DFT results

Q: What does r²SCAN give for N at the coincidence interface of Ir(111) with N-terminated WC-type TaN(0001) (solute at its lowest-energy site, one per 1.02 nm², with TaN strained 2.7% and 2.7% to fit a 16:13 surface-cell match at 13.9° rotation) (remark: an idealized interface, with no sites tried inside the TaN)?
A: The closest N-Ir separation at the solute atom is 1.93 angstrom, the shortest N-N distance from the solute is 2.59 angstrom, the Bader charge of the nitrogen solute is -0.88 e and the Voronoi volume V_V of solute N is 10.1 Å^3.

Task: estimate the r²SCAN result for N at the coincidence interface of Ir(111) with Ti-terminated TiN(111) (most stable site, one solute atom per 1.02 nm², matched at 16:13 surface cells, rotated by 13.9°, TiN strained by 0.8% and 0.8%) (remark: an idealized interface, with no sites tried inside the TiN).
Answer: closest N-Ir separation at the solute atom 2.02 angstrom, closest N-Ti separation at the solute atom 2.14 angstrom, Bader charge of the nitrogen solute -1.27 e and Voronoi volume V_V of solute N 9.6 Å^3